Computed values

Sr2Co2O5 [P4/nbm, #125] by r2SCAN+U -> calculated density 5.31 g/cm³, formation energy ΔE_cp relative to the most competing phases 42 meV per atom
Mn2SbN3 [Amm2, #38] by GGA-PBE -> calculated density 5.97 g/cm³, formation energy ΔE_cp relative to the most competing phases 310 meV per atom, cohesive energy E_c 4.28 eV per atom, Fermi-level density of states 0.39 per eV per atom
UCu2Ge2 [I4/mmm, #139] by r²SCAN -> calculated density 9.91 g/cm³, formation energy ΔE_cp relative to the most competing phases -76 meV per atom, cohesive energy E_c 4.55 eV per atom, Fermi-level density of states 0.37 per eV per atom
silver bismuth telluride [Pnma, #62] by GGA-PBEsol -> calculated density 7.46 g/cm³ [experiment: AgBiTe2 (phase not stated): density 8.14 g/cm³ (X-ray density)]
Pb3Lu2Te2O12 [P1, #1] by GGA-PBE -> calculated density 8.37 g/cm³, formation energy ΔE_cp relative to the most competing phases 44 meV per atom, cohesive energy E_c 4.84 eV per atom
LiYAu2As2 [P-3m1, #164], no spin by r²SCAN -> calculated density 8.92 g/cm³, cohesive energy E_c 3.82 eV per atom, Fermi-level density of states 0.064 per eV per atom
V3O4F [Cc, #9] by r2SCAN+U -> calculated density 4.58 g/cm³, formation energy ΔE_cp relative to the most competing phases 25 meV per atom
Mn5O6 [C2] by r²SCAN -> calculated density 4.73 g/cm³, cohesive energy E_c 4.92 eV per atom
NaLiFeO3 [C2/c, #15] by r2SCAN+U -> calculated density 3.81 g/cm³, formation energy ΔE_cp relative to the most competing phases 8 meV per atom
bismuth metasilicate [Aem2, #39] by r²SCAN -> calculated density 7.88 g/cm³, formation energy ΔE_cp relative to the most competing phases 29 meV per atom, cohesive energy E_c 4.90 eV per atom
tantalum diselenide [Pnma, #62] by GGA-PBE -> calculated density 9.55 g/cm³, formation energy ΔE_cp relative to the most competing phases 422 meV per atom, cohesive energy E_c 4.86 eV per atom, Fermi-level density of states 0.55 per eV per atom [experiment: TaSe2 (2H, P63/mmc): density 8.66 g/cm³]
ZrNbAl [P4/nmm, #129] by r²SCAN -> calculated density 6.01 g/cm³, formation energy ΔE_cp relative to the most competing phases 56 meV per atom, cohesive energy E_c 5.57 eV per atom, Fermi-level density of states 0.89 per eV per atom
Fe2CoGa [F-43m] by GGA-PBE -> calculated density 8.48 g/cm³, formation energy ΔE_cp relative to the most competing phases 33 meV per atom, cohesive energy E_c 4.51 eV per atom, Fermi-level density of states 0.93 per eV per atom
ReO2Cl2 [I4/mmm, #139] by r2SCAN+rVV10 -> calculated density 4.93 g/cm³, formation energy ΔE_cp relative to the most competing phases 5 meV per atom, cohesive energy E_c 4.61 eV per atom, Fermi-level density of states 0.24 per eV per atom
PbMn2OF4 [Imm2, #44] by r2SCAN+U -> calculated density 5.88 g/cm³, formation energy ΔE_cp relative to the most competing phases 67 meV per atom
TlVO2F2 [P21/m] by r2SCAN+rVV10 -> calculated density 5.90 g/cm³, formation energy ΔE_cp relative to the most competing phases 22 meV per atom, cohesive energy E_c 4.93 eV per atom
BeB2 [Cmcm] by GGA-PBE -> calculated density 2.21 g/cm³, formation energy ΔE_cp relative to the most competing phases -93 meV per atom, cohesive energy E_c 5.51 eV per atom, Fermi-level density of states 0.08 per eV per atom [experiment: BeB2 (phase not stated): density 2.42 g/cm³ (pycnometry)]
(C2HN3Cl2)(Cl2) [P-1, #2] by r2SCAN+D4 -> calculated density 1.99 g/cm³, formation energy ΔE_cp relative to the most competing phases 201 meV per atom
SrMnBi2 [I4/mmm, #139] by GGA-PBE -> calculated density 7.68 g/cm³, formation energy ΔE_cp relative to the most competing phases 120 meV per atom, cohesive energy E_c 2.98 eV per atom, Fermi-level density of states 0.24 per eV per atom
RbInH2 [C2/m, #12] by r²SCAN -> calculated density 3.24 g/cm³, formation energy ΔE_cp relative to the most competing phases 42 meV per atom, cohesive energy E_c 2.15 eV per atom
hexagonal cesium magnesium chloride [P6_3/mmc, #194] by GGA-PBE -> calculated density 2.90 g/cm³, formation energy ΔE_cp relative to the most competing phases -30 meV per atom, cohesive energy E_c 3.31 eV per atom [experiment: density 3.09 g/cm³ (hexagonal, CsNiCl3 type, single crystal, X-ray density)]
K2Cd2O3 [P2_1/c, #14] by r²SCAN -> calculated density 4.58 g/cm³, formation energy ΔE_cp relative to the most competing phases 0 meV per atom, cohesive energy E_c 3.05 eV per atom
LiCuCoF6 [Pc] by r²SCAN -> calculated density 4.25 g/cm³, cohesive energy E_c 4.01 eV per atom
BaLaFe3O7 [Cmm2, #35] by r2SCAN+U -> calculated density 4.99 g/cm³, formation energy ΔE_cp relative to the most competing phases 48 meV per atom
NaCO3 [P2_1/c, #14] by r²SCAN -> calculated density 2.19 g/cm³, formation energy ΔE_cp relative to the most competing phases 99 meV per atom, cohesive energy E_c 4.89 eV per atom
sodium orthosilicate [C2/c, #15] by r²SCAN -> calculated density 2.65 g/cm³, formation energy ΔE_cp relative to the most competing phases 9 meV per atom, cohesive energy E_c 4.53 eV per atom [experiment: Na4SiO4 (hexagonal): density 2.5 g/cm³]
lead tetrafluoride [F222, #22] by GGA-PBE -> calculated density 3.70 g/cm³, formation energy ΔE_cp relative to the most competing phases 27 meV per atom, cohesive energy E_c 3.32 eV per atom [experiment: PbF4 (I4/mmm): density 6.7 g/cm³ (293 K), cohesive energy 3.02 eV per atom (heats of formation)]
TaV4SnC3 [Pmn21] by GGA-PBE -> calculated density 8.15 g/cm³, formation energy ΔE_cp relative to the most competing phases 52 meV per atom, cohesive energy E_c 6.70 eV per atom, Fermi-level density of states 0.60 per eV per atom
KNiO2 [Cmcm, #63] by r²SCAN -> calculated density 3.14 g/cm³, cohesive energy E_c 4.13 eV per atom
TiRh7 [Fm-3m, #225] by GGA-PBE -> calculated density 11.28 g/cm³, formation energy ΔE_cp relative to the most competing phases -19 meV per atom, cohesive energy E_c 6.00 eV per atom, Fermi-level density of states 0.87 per eV per atom
Ca4Ti3O10 [I4/mmm, #139] by GGA-PBE -> calculated density 3.75 g/cm³, formation energy ΔE_cp relative to the most competing phases 47 meV per atom, cohesive energy E_c 6.29 eV per atom
HfNb3Co8 [R3m] by r²SCAN -> calculated density 9.78 g/cm³, formation energy ΔE_cp relative to the most competing phases 42 meV per atom, cohesive energy E_c 5.40 eV per atom, Fermi-level density of states 0.70 per eV per atom